Simulation summary

Cr7 V1 (space group #65); DFT-PBEsol; electronic density of states near the Fermi level (within about 0.4 eV): 0.636 states/eV per atom
Ir7 Nb1 (space group #225), Ag(Ir) center (next to 12 Ir), 1 out of 28; DFT-r2SCAN; electronic density of states near the Fermi level (within about 0.4 eV): 0.690 states/eV per atom